Calculated properties

r2SCAN meta-GGA predicts that an O atom (neighbours Zn at 1.94 Å (which has 4 O), In at 2.14 Å (5 O), In at 2.14 Å (5 O), In at 2.34 Å (7 O)) in InGaZnO4 in the amorphous state (defect-free, melt-quenched sample 7) (remark: not checked against measurements; a learned potential made the glass) has an initial-state O 1s core-level binding energy shift relative to the O average in the defect-free film of -0.04 eV.